DFT results

LiCa$_{2}$Pd$_{2}$ (Immm), compare: mixture / PBE against the same mixture / energy above the competing phase assemblage with the Perdew-Burke-Ernzerhof functional: -20 meV/atom
LiPtAl$_{2}$ (Fm$\bar{3}$m), compare: mixture / PBE against the same mixture / energy above the competing phase assemblage with the Perdew-Burke-Ernzerhof functional: -19 meV/atom
RhIr$_{3}$B (P3m1), compare: mixture / PBE against the same mixture / energy above the competing phase assemblage with the Perdew-Burke-Ernzerhof functional: 61 meV/atom
MgAuIn (F-43m), compare: mixture / PBE against the same mixture / energy above the competing phase assemblage with the Perdew-Burke-Ernzerhof functional: -1 meV/atom
cadmium carbodiimide (R$\bar{3}$m), compare: mixture / PBE against the same mixture / energy above the competing phase assemblage with the Perdew-Burke-Ernzerhof functional: 119 meV/atom
Ga2GeO5 (C2/m), compare: mixture / PBE against the same mixture / energy above the competing phase assemblage with the Perdew-Burke-Ernzerhof functional: 6 meV/atom
NaCaScF$_{6}$ (P3), compare: mixture / PBE against the same mixture / energy above the competing phase assemblage with the Perdew-Burke-Ernzerhof functional: 74 meV/atom
Ti$_{3}$O$_{4}$ (I4/mmm), compare: mixture / PBE against the same mixture / energy above the competing phase assemblage with the Perdew-Burke-Ernzerhof functional: 28 meV/atom
BaGe(BO$_{3}$)$_{2}$ (R$\bar{3}$), compare: mixture / PBE against the same mixture / energy above the competing phase assemblage with the Perdew-Burke-Ernzerhof functional: 34 meV/atom
SrCoSi$_{3}$ (I4mm), compare: mixture / PBE against the same mixture / energy above the competing phase assemblage with the Perdew-Burke-Ernzerhof functional: 58 meV/atom
Fe$_{2}$B$_{3}$ (P6$_{3}$/mmc), compare: mixture / PBE against the same mixture / energy above the competing phase assemblage with the Perdew-Burke-Ernzerhof functional: 56 meV/atom
LiAlS$_{4}$ (P2$_{1}$/c), compare: mixture / PBE against the same mixture / energy above the competing phase assemblage with the Perdew-Burke-Ernzerhof functional: 123 meV/atom
LaNiSb (P6$_{3}$/mmc), compare: mixture / PBE against the same mixture / energy above the competing phase assemblage with the Perdew-Burke-Ernzerhof functional: -26 meV/atom
ZnAl$_{2}$ (Pnma), compare: mixture / PBE against the same mixture / energy above the competing phase assemblage with the Perdew-Burke-Ernzerhof functional: 30 meV/atom
NbNi$_{5}$Ga$_{4}$ (P6$_{3}$/mmc), compare: mixture / PBE against the same mixture / energy above the competing phase assemblage with the Perdew-Burke-Ernzerhof functional: 30 meV/atom
ordered Ga$_{0.5}$Al$_{0.5}$Cl$_{2}$ (I4$_{1}$/a), compare: mixture / PBE against the same mixture / energy above the competing phase assemblage with the Perdew-Burke-Ernzerhof functional: -13 meV/atom